Calculated properties

HfZr5C2P2 [Amm2] by HSEsol (remark: doubtful: it includes the strain energy of another functional's geometry) => energy relative to the composition-weighted average of Zr3CP and Hf3CP in their Cmcm forms -5.291 meV per atom